Mg7La (#123), neutral Mg vacancy (site 2 of 4), under +2% of biaxial strain in the (001) plane, 64-atom cell | PBE | density of electronic states g(E) within roughly 0.4 eV on either side of the Fermi level: 0.564 states/eV per atom
Zr2N2ClBr (#160) | LDA | cell volume per atom: 17.3 A^3/atom
CuZnSe2 (#160), (11-20) surface, 7.9 Å film | PBE | mean distance to the closest neighbouring atom: 2.362 Å | separation of the film's two opposite outermost atomic planes: 6.585 Å | minimum nearest-neighbour distance: 2.330 Å
In4NP2As (#160), (11-20) surface, 10.1 Å film | PBEsol | mean distance to the closest neighbouring atom: 2.388 Å | separation of the film's two opposite outermost atomic planes: 9.268 Å | minimum nearest-neighbour distance: 2.066 Å